Calculated properties

Calculations on Al4 Mg1 Sc5 (P4/mmm) with r2SCAN yield a zz component of the Mg electric-field-gradient tensor in its principal axis system of 0.88 ×10²¹ V/m², a quadrupole asymmetry parameter for magnesium of 0.00, a Mg quadrupolar coupling constant C$_{Q}$ (absolute value) of 4.22 MHz and a highest pure quadrupole resonance frequency of magnesium of 1.27 MHz.
With r2SCAN, we obtain for Rb2HgPb (Cmcm) a zz component of the Rb electric-field-gradient tensor in its principal axis system of -1.78 ×10²¹ V/m², a quadrupole asymmetry parameter for rubidium of 0.58, a Rb quadrupolar coupling constant C$_{Q}$ (absolute value) of 5.74 MHz, a highest pure quadrupole resonance frequency of rubidium of 3.03 MHz, a zz component of the Pb electric-field-gradient tensor in its principal axis system of -25.1 ×10²¹ V/m² and a quadrupole asymmetry parameter for lead of 0.38.
With r2SCAN, we obtain for Ga2 Mn1 Pd8 (C2/m) a zz component of the Mn electric-field-gradient tensor in its principal axis system of -1.73 ×10²¹ V/m², a quadrupole asymmetry parameter for manganese of 0.35, a Mn quadrupolar coupling constant C$_{Q}$ (absolute value) of 13.8 MHz, a highest pure quadrupole resonance frequency of manganese of 4.04 MHz, a zz component of the Ga electric-field-gradient tensor in its principal axis system of -3.50 ×10²¹ V/m² and a quadrupole asymmetry parameter for gallium of 0.76.
With r2SCAN, we obtain for Ca3CuAu6Ge4 (Imm2) a zz component of the Cu electric-field-gradient tensor in its principal axis system of 3.15 ×10²¹ V/m², a quadrupole asymmetry parameter for copper of 0.59, a Cu quadrupolar coupling constant C$_{Q}$ (absolute value) of 16.7 MHz and a highest pure quadrupole resonance frequency of copper of 8.84 MHz.
With r2SCAN, we obtain for Ca1 Cu1 F5 (C2/c) a zz component of the Ca electric-field-gradient tensor in its principal axis system of 1.83 ×10²¹ V/m², a quadrupole asymmetry parameter for calcium of 0.90, a Ca quadrupolar coupling constant C$_{Q}$ (absolute value) of 1.81 MHz, a highest pure quadrupole resonance frequency of calcium of 0.353 MHz, a zz component of the Cu electric-field-gradient tensor in its principal axis system of 6.96 ×10²¹ V/m² and a quadrupole asymmetry parameter for copper of 0.90.
With r2SCAN, we obtain for Au1 B1 Pt2 (R3m) a zz component of the B electric-field-gradient tensor in its principal axis system of 0.53 ×10²¹ V/m², a quadrupole asymmetry parameter for boron of 0.00, a B quadrupolar coupling constant C$_{Q}$ (absolute value) of 0.520 MHz and a highest pure quadrupole resonance frequency of boron of 0.260 MHz.
With r2SCAN+U, we obtain for F6 Rb1 W1 (P-1) a zz component of the Rb electric-field-gradient tensor in its principal axis system of 3.40 ×10²¹ V/m², a quadrupole asymmetry parameter for rubidium of 0.28, a Rb quadrupolar coupling constant C$_{Q}$ (absolute value) of 11.0 MHz, a highest pure quadrupole resonance frequency of rubidium of 5.57 MHz, a zz component of the W electric-field-gradient tensor in its principal axis system of -26.8 ×10²¹ V/m² and a quadrupole asymmetry parameter for tungsten of 0.85.
Calculations on Pt8GaSi2 (C2/m) with r2SCAN yield a zz component of the Ga electric-field-gradient tensor in its principal axis system of 0.91 ×10²¹ V/m², a quadrupole asymmetry parameter for gallium of 0.91, a Ga quadrupolar coupling constant C$_{Q}$ (absolute value) of 3.78 MHz, a highest pure quadrupole resonance frequency of gallium of 2.14 MHz, a zz component of the Si electric-field-gradient tensor in its principal axis system of -0.64 ×10²¹ V/m² and a quadrupole asymmetry parameter for silicon of 0.32.
With r2SCAN+U, we obtain for Fe2 O12 Se3 (R-3) a zz component of the Se electric-field-gradient tensor in its principal axis system of 2.36 ×10²¹ V/m² and a quadrupole asymmetry parameter for selenium of 0.90.
Calculations on Ba2 Eu2 O1 Sb2 (I4/mmm) with r2SCAN+rVV10 yield a zz component of the O electric-field-gradient tensor in its principal axis system of 2.28 ×10²¹ V/m², a quadrupole asymmetry parameter for oxygen of 0.00, an O quadrupolar coupling constant C$_{Q}$ (absolute value) of 1.41 MHz and a highest pure quadrupole resonance frequency of oxygen of 0.423 MHz.
Calculations on Br6 Ca1 K1 Y1 (P-31c) with r2SCAN+rVV10 yield a zz component of the K electric-field-gradient tensor in its principal axis system of 0.053 ×10²¹ V/m², a quadrupole asymmetry parameter for potassium of 0.00, a K quadrupolar coupling constant C$_{Q}$ (absolute value) of 0.077 MHz, a highest pure quadrupole resonance frequency of potassium of 0.039 MHz, a zz component of the Ca electric-field-gradient tensor in its principal axis system of 0.20 ×10²¹ V/m² and a quadrupole asymmetry parameter for calcium of 0.00.
With r2SCAN, we obtain for Cu4 Hf3 Ni2 (P-62m) a zz component of the Hf electric-field-gradient tensor in its principal axis system of -8.62 ×10²¹ V/m², a quadrupole asymmetry parameter for hafnium of 0.50, a Hf quadrupolar coupling constant C$_{Q}$ (absolute value) of 702 MHz, a highest pure quadrupole resonance frequency of hafnium of 147 MHz, a zz component of the Ni electric-field-gradient tensor in its principal axis system of 5.87 ×10²¹ V/m² and a quadrupole asymmetry parameter for nickel of 0.00.